First-principles data

aqueous [Sn(C6H4O7)(H2O)]²⁻, distorted seesaw, singlet, ligand bound by 1 alcohol O and 2 carboxyl O; ligand, in any protonation state: citrate / ωB97M-V/SMD//B3LYP-D4 with no outer waters / HOMO energy: -9.048 eV / LUMO energy (may be a diffuse state): 0.870 eV / continuum solvation energy: -779.5 kJ/mol / dipole moment (about the center of mass): 15.36 D
monoanion [Ag(CH$_2$N$_5$)(OH)]⁻ in water solution, linear, singlet, ligand bound by 1 ring N; ligand, in any protonation state: 5-aminotetrazolate / ωB97M-V/SMD//B3LYP-D4 with no outer waters / HOMO energy: -8.619 eV / LUMO energy (may be a diffuse state): 0.904 eV / continuum solvation energy: -265.8 kJ/mol / dipole moment (about the center of mass): 6.75 D
[WO$_3$(C$_2$H$_3$NO$_2$)]²⁻ dissolved in water, distorted trigonal bipyramidal, singlet, ligand bound by 1 O on N and 1 carbonyl O; ligand, in any protonation state: acetohydroxamate / ωB97M-V/SMD//B3LYP-D4 with no outer waters / HOMO energy: -8.293 eV / LUMO energy (may be a diffuse state): 1.082 eV / continuum solvation energy: -872.7 kJ/mol / dipole moment (about the center of mass): 6.15 D
monoanion [VCl$_2$(OH)$_2$(H$_2$O)$_2$]⁻ in water solution, octahedral, triplet / ωB97M-V/SMD//B3LYP-D4 with no outer waters / HOMO energy: -8.593 eV / LUMO energy (may be a diffuse state): 0.621 eV / continuum solvation energy: -316.0 kJ/mol / dipole moment (about the center of mass): 10.23 D